DFT results

rubidium dichromate (Rb₂Cr₂O₇) (P1̄) by r2SCAN meta-GGA -> mean Bader charge (Rb) 0.91 e, mean Bader charge (Cr) 2.17 e, mean Bader charge (O) -0.88 e
Pt3Bi2 (Ibam) by r2SCAN meta-GGA -> mean Bader charge (Pt) -0.52 e, mean Bader charge (Bi) 0.78 e
HfCuIn₂ (P4/mmm) by r2SCAN meta-GGA -> mean Bader charge (Hf) 1.27 e, mean Bader charge (Cu) -0.50 e, mean Bader charge (In) -0.39 e
YVRh₂Bi₂ (Pmn2₁) by r2SCAN meta-GGA -> mean Bader charge (Y) 1.65 e, mean Bader charge (V) 1.16 e, mean Bader charge (Rh) -1.13 e, mean Bader charge (Bi) -0.27 e
K2SnAsH (P21/m) by r2SCAN+rVV10 -> mean Bader charge (K) 0.77 e, mean Bader charge (Sn) 0.22 e, mean Bader charge (As) -1.22 e, mean Bader charge (H) -0.54 e
C₆H₂₀N₂S₆ (P2/c) by r2SCAN+rVV10 -> mean Bader charge (C) 0.24 e, mean Bader charge (H) 0.11 e, mean Bader charge (N) -1.10 e, mean Bader charge (S) -0.25 e
MgZn (Pmma) by r2SCAN meta-GGA -> mean Bader charge (Mg) 1.52 e, mean Bader charge (Zn) -1.52 e
Cs₂LiCuCl₆ (I4/mmm) by r2SCAN+rVV10 -> mean Bader charge (Cs) 0.87 e, mean Bader charge (Li) 0.91 e, mean Bader charge (Cu) 1.04 e, mean Bader charge (Cl) -0.62 e
K₂NaPaTe₄ (P2/m) by r2SCAN+rVV10 -> mean Bader charge (K) 0.79 e, mean Bader charge (Na) 0.85 e, mean Bader charge (Pa) 1.94 e, mean Bader charge (Te) -1.09 e
BaYCr2O8 (C2) by r2SCAN+U -> mean Bader charge (Ba) 1.69 e, mean Bader charge (Y) 2.31 e, mean Bader charge (Cr) 2.17 e, mean Bader charge (O) -1.04 e
C16H30Al2N2O2 (P-1) by r2SCAN+rVV10 -> mean Bader charge (N) -1.48 e, mean Bader charge (H) 0.02 e, mean Bader charge (Al) 2.44 e, mean Bader charge (C) 0.01 e, mean Bader charge (O) -1.38 e
CaHf(PO₄)₂ (C2/m) by r2SCAN meta-GGA -> mean Bader charge (Ca) 1.70 e, mean Bader charge (Hf) 2.83 e, mean Bader charge (P) 3.89 e, mean Bader charge (O) -1.54 e